DFT results

densified SiO₂ glass, one Ne atom, at one cell's bottleneck, in a ring of 10 Si and 10 O atoms, centred 1.84 Å from the nearest atom of the undisturbed glass, closest contact Ne to O 2.28 Å by rev-vdW-DF2 on r²SCAN+rVV10 geometries (remark: not checked against measurements; the glass is a bond-switching model) => barrier to permeation (highest point of the easiest path through the glass, relative to the free gas) 0.94 eV, barrier to diffusion (highest point of the easiest path through the glass, relative to the lowest site) 1.01 eV
amorphous hydrogenated silicon carbonitride (a-SiCN:H) containing 39 at.% hydrogen (Si₃₆N₂₂C₂₈H₅₄ model), one triplet O2 molecule, at one cell's bottleneck, in a ring of 13 Si, 10 C and 3 N atoms, centred 1.84 Å from the nearest atom of the undisturbed glass, closest contact O to H 2.18 Å by PBE0-D3(BJ) on r²SCAN+rVV10 geometries (remark: not checked against measurements; the glass is a bond-switching model; the search can miss sites where the gas takes an electron or reacts) => barrier to permeation (highest point of the easiest path through the glass, relative to the free gas) 0.34 eV, barrier to diffusion (highest point of the easiest path through the glass, relative to the lowest site) 0.54 eV
Al₂O₃ glass, one N2 molecule by PBE0-D3(BJ) on r²SCAN+rVV10 geometries (remark: not checked against measurements; a learned potential made the glass; for the intact gas, which may also react with the glass; in some cells a lower path may be missing, or the gas is partly an ion, which semilocal DFT favours, or one of the path's saddles is unconfirmed, so the barrier may be too low, or the gas only turns or shifts at the saddle) => barrier to permeation (highest point of the easiest path through the glass, relative to the free gas, median over 5 cells) 5.23 eV, barrier to diffusion (highest point of the easiest path through the glass, relative to the lowest site, median over 5 cells) 4.37 eV
fluorine-doped silicate glass (SiOF) with 7 at% F (Si₃₆F₈O₆₈ supercell), one Ne atom, at one cell's bottleneck, in a ring of 7 Si and 7 O atoms, centred 2.04 Å from the nearest atom of the undisturbed glass, closest contact Ne to O 2.49 Å by rev-vdW-DF2 on r²SCAN+rVV10 geometries (remark: not checked against measurements; the glass is a bond-switching model) => barrier to permeation (highest point of the easiest path through the glass, relative to the free gas) 0.30 eV, barrier to diffusion (highest point of the easiest path through the glass, relative to the lowest site) 0.39 eV
a-C:H (36 at.% H, C₉₆H₅₄), one H2O molecule, at one cell's bottleneck, in a ring of 17 C atoms, centred 1.56 Å from the nearest atom of the undisturbed glass, closest contact O to H 1.92 Å by r²SCAN on r²SCAN+rVV10 geometries (remark: not checked against measurements; the glass is a bond-switching model; for the intact gas, which may also react with the glass) => barrier to permeation (highest point of the easiest path through the glass, relative to the free gas) 1.28 eV, barrier to diffusion (highest point of the easiest path through the glass, relative to the lowest site) 1.63 eV
amorphous hydrogenated silicon carbonitride (a-SiCN:H) containing 21 at.% hydrogen (Si₄₆N₃₂C₂₆H₂₈ model), one H2O molecule, at one cell's bottleneck, in a ring of 9 Si, 4 C and 5 N atoms, centred 1.68 Å from the nearest atom of the undisturbed glass, closest contact H to N 1.52 Å by r²SCAN on r²SCAN+rVV10 geometries (remark: not checked against measurements; the glass is a bond-switching model; for the intact gas, which may also react with the glass) => barrier to permeation (highest point of the easiest path through the glass, relative to the free gas) 0.83 eV, barrier to diffusion (highest point of the easiest path through the glass, relative to the lowest site) 1.37 eV
Si₂N₂O glass, one H2O molecule, at one cell's bottleneck, in a ring of 6 Si, 3 N and 3 O atoms, centred 1.4 Å from the nearest atom of the undisturbed glass, closest contact H to O 1.47 Å by PBE0-D3(BJ) on r²SCAN+rVV10 geometries (remark: not checked against measurements; a learned potential made the glass; for the intact gas, which may also react with the glass) => barrier to permeation (highest point of the easiest path through the glass, relative to the free gas) 4.28 eV, barrier to diffusion (highest point of the easiest path through the glass, relative to the lowest site) 4.83 eV
amorphous silicon oxycarbide with 9% C and no H (modelled as Si42C10O64), one CO molecule, at one cell's bottleneck, in a ring of 10 Si, 1 C and 9 O atoms, centred 2.35 Å from the nearest atom of the undisturbed glass, closest contact C to O 2.55 Å by rev-vdW-DF2 on r²SCAN+rVV10 geometries (remark: not checked against measurements; the glass is a bond-switching model; for the intact gas, which may also react with the glass) => barrier to permeation (highest point of the easiest path through the glass, relative to the free gas) 0.64 eV, barrier to diffusion (highest point of the easiest path through the glass, relative to the lowest site) 0.98 eV
hydrogenated amorphous silicon nitride (SiN:H) with 20% H (modelled as Si44N62H26), one Kr atom, at one cell's bottleneck, in a ring of 8 Si and 8 N atoms, centred 1.32 Å from the nearest atom of the undisturbed glass, closest contact Kr to H 2.33 Å by r²SCAN on r²SCAN+rVV10 geometries (remark: not checked against measurements; the glass is a bond-switching model) => barrier to permeation (highest point of the easiest path through the glass, relative to the free gas) 3.97 eV, barrier to diffusion (highest point of the easiest path through the glass, relative to the lowest site) 3.18 eV
Si₄O₅N₂ glass, one NH3 molecule, at one cell's bottleneck, in a ring of 6 Si, 1 N and 5 O atoms, centred 1.67 Å from the nearest atom of the undisturbed glass, closest contact H to O 1.78 Å by r²SCAN+rVV10 (remark: not checked against measurements; a learned potential made the glass) => barrier to permeation (highest point of the easiest path through the glass, relative to the free gas) 0.91 eV, barrier to diffusion (highest point of the easiest path through the glass, relative to the lowest site) 1.89 eV, zero-point correction to the barrier to permeation 0.18 eV
amorphous SiC:H with a hydrogen content of 42 at.% (simulation cell Si₄₀C₄₄H₆₀), one Ne atom, at one cell's bottleneck, in a ring of 9 Si and 9 C atoms, centred 1.67 Å from the nearest atom of the undisturbed glass, closest contact Ne to H 2.05 Å by rev-vdW-DF2 on r²SCAN+rVV10 geometries (remark: not checked against measurements; the glass is a bond-switching model) => barrier to permeation (highest point of the easiest path through the glass, relative to the free gas) 1.04 eV, barrier to diffusion (highest point of the easiest path through the glass, relative to the lowest site) 1.17 eV
hydrogenated amorphous Si network (H₁₂Si₁₀₈) in which 10% of the atoms are H, one H2 molecule, at one cell's bottleneck, centred 2.23 Å from the nearest atom of the undisturbed glass, closest contact H to Si 2.25 Å by r²SCAN+rVV10 (remark: not checked against measurements; a learned potential made the glass; for the intact gas, which may also react with the glass; the gas only turns or shifts at the saddle; the barrier is only a lower bound for its path) => barrier to permeation (highest point of the easiest path through the glass, relative to the free gas) 1.41 eV, barrier to diffusion (highest point of the easiest path through the glass, relative to the lowest site) 1.25 eV, zero-point correction to the barrier to permeation 0.08 eV
borophosphosilicate glass (Si₂₈B₆P₄O₇₅, B:P:Si = 3:2:14), one H2O molecule, at one cell's bottleneck, in a ring of 6 Si, 1 B, 1 P and 8 O atoms, centred 2.13 Å from the nearest atom of the undisturbed glass, closest contact H to O 1.77 Å by PBE0-D3(BJ) on r²SCAN+rVV10 geometries (remark: not checked against measurements; the glass is a bond-switching model; a lower path may be missing) => barrier to permeation (highest point of the easiest path through the glass, relative to the free gas) 0.09 eV, barrier to diffusion (highest point of the easiest path through the glass, relative to the lowest site) 1.00 eV
ZrO₂ glass, one H2 molecule, at one cell's bottleneck, in a ring of 4 Zr and 4 O atoms, centred 1.66 Å from the nearest atom of the undisturbed glass, closest contact H to O 1.57 Å by r²SCAN on r²SCAN+rVV10 geometries (remark: not checked against measurements; a learned potential made the glass; for the intact gas, which may also react with the glass) => barrier to permeation (highest point of the easiest path through the glass, relative to the free gas) 2.17 eV, barrier to diffusion (highest point of the easiest path through the glass, relative to the lowest site) 1.71 eV
amorphous SiBCN with 8% H (modelled as Si28B24N54C8H10), one CO2 molecule, at one cell's bottleneck, in a ring of 5 Si, 4 B, 1 C and 8 N atoms, centred 1.32 Å from the nearest atom of the undisturbed glass, closest contact O to H 2.04 Å by rev-vdW-DF2 on r²SCAN+rVV10 geometries (remark: not checked against measurements; the glass is a bond-switching model; for the intact gas, which may also react with the glass) => barrier to permeation (highest point of the easiest path through the glass, relative to the free gas) 0.95 eV, barrier to diffusion (highest point of the easiest path through the glass, relative to the lowest site) 1.38 eV
organosilicate glass (SiCOH) with 25% of its bridges as Si-CH₂-Si (Si₃₂C₁₆O₄₈H₃₂ model), one HCl molecule, at one cell's bottleneck, centred 2.03 Å from the nearest atom of the undisturbed glass, closest contact H to O 1.89 Å by PBE0-D3(BJ) on r²SCAN+rVV10 geometries (remark: not checked against measurements; the glass is a bond-switching model; what the saddle joins is unconfirmed; the barrier is only a lower bound for its path) => barrier to permeation (highest point of the easiest path through the glass, relative to the free gas) 0.27 eV, barrier to diffusion (highest point of the easiest path through the glass, relative to the lowest site) 0.77 eV
Ta₂O₅ glass, one N2 molecule by rev-vdW-DF2 on r²SCAN+rVV10 geometries (remark: not checked against measurements; a learned potential made the glass; in some cells a lower path may be missing, or what the saddle joins is unconfirmed, or the top is approximate, as no saddle converged) => barrier to permeation (highest point of the easiest path through the glass, relative to the free gas, median over 5 cells) 2.75 eV, barrier to diffusion (highest point of the easiest path through the glass, relative to the lowest site, median over 5 cells) 2.51 eV
threefold-coordinated (sp²) amorphous BN, one HF molecule, at one cell's bottleneck, in a ring of 9 B and 9 N atoms, centred 2.15 Å from the nearest atom of the undisturbed glass, closest contact H to N 1.45 Å by rev-vdW-DF2 on r²SCAN+rVV10 geometries (remark: not checked against measurements; the glass is a bond-switching model; for the intact gas, which may also react with the glass) => barrier to permeation (highest point of the easiest path through the glass, relative to the free gas) 0.17 eV, barrier to diffusion (highest point of the easiest path through the glass, relative to the lowest site) 0.73 eV
organosilicate glass (SiCOH) with CH3/Si = 1/3 (Si₃₀C₁₀O₅₅H₃₀ model), one H2 molecule, at one cell's bottleneck, centred 2.27 Å from the nearest atom of the undisturbed glass, closest contact H to H 2.19 Å by rev-vdW-DF2 on r²SCAN+rVV10 geometries (remark: not checked against measurements; the glass is a bond-switching model; the gas only turns or shifts at the saddle; the top is approximate, as no saddle converged) => barrier to permeation (highest point of the easiest path through the glass, relative to the free gas) 0.13 eV, barrier to diffusion (highest point of the easiest path through the glass, relative to the lowest site) 0.26 eV
amorphous SiO2 with one OH group to six Si (modelled as Si36O75H6), one Ar atom, at one cell's bottleneck, in a ring of 11 Si and 11 O atoms, centred 1.51 Å from the nearest atom of the undisturbed glass, closest contact Ar to H 2.49 Å by rev-vdW-DF2 on r²SCAN+rVV10 geometries (remark: not checked against measurements; the glass is a bond-switching model) => barrier to permeation (highest point of the easiest path through the glass, relative to the free gas) 1.43 eV, barrier to diffusion (highest point of the easiest path through the glass, relative to the lowest site) 1.62 eV
porous organosilicate glass (SiCOH) with two methyl groups to three Si (modelled as Si27C18O45H54), one Kr atom, at one cell's bottleneck, centred 2.49 Å from the nearest atom of the undisturbed glass, closest contact Kr to H 2.95 Å by r²SCAN on r²SCAN+rVV10 geometries (remark: not checked against measurements; the glass is a bond-switching model) => barrier to permeation (highest point of the easiest path through the glass, relative to the free gas) 0.05 eV, barrier to diffusion (highest point of the easiest path through the glass, relative to the lowest site) 0.10 eV
amorphous Si₄₀O₄₀N₁₈C₁₀H₁₄ cell representing SiOCN with 11 at.% H, one Cl2 molecule, at one cell's bottleneck, in a ring of 8 Si, 1 C, 2 N and 5 O atoms, centred 2.14 Å from the nearest atom of the undisturbed glass, closest contact Cl to H 2.41 Å by PBE0-D3(BJ) on r²SCAN+rVV10 geometries (remark: not checked against measurements; the glass is a bond-switching model; for the intact gas, which may also react with the glass) => barrier to permeation (highest point of the easiest path through the glass, relative to the free gas) 0.51 eV, barrier to diffusion (highest point of the easiest path through the glass, relative to the lowest site) 0.90 eV
AlN glass, one Ar atom, at one cell's bottleneck, in a ring of 5 Al and 5 N atoms, centred 1.34 Å from the nearest atom of the undisturbed glass, closest contact Ar to Al 2.21 Å by PBE0-D3(BJ) on r²SCAN+rVV10 geometries (remark: not checked against measurements; a learned potential made the glass; bonds of the glass change; a lower path may be missing) => barrier to permeation (highest point of the easiest path through the glass, relative to the free gas) 7.03 eV, barrier to diffusion (highest point of the easiest path through the glass, relative to the lowest site) 5.02 eV
HfSiO₄ glass, one N2 molecule by r²SCAN+rVV10 (remark: not checked against measurements; a learned potential made the glass; in some cells what the saddle joins is unconfirmed, or the top is approximate, as no saddle converged) => barrier to permeation (highest point of the easiest path through the glass, relative to the free gas, median over 5 cells) 1.76 eV, barrier to permeation with zero-point energy (highest point of the easiest path through the glass, relative to the free gas, median over 5 cells) 1.82 eV, barrier to diffusion (highest point of the easiest path through the glass, relative to the lowest site, median over 5 cells) 1.80 eV, barrier to diffusion with zero-point energy (highest point of the easiest path through the glass, relative to the lowest site, median over 5 cells) 1.82 eV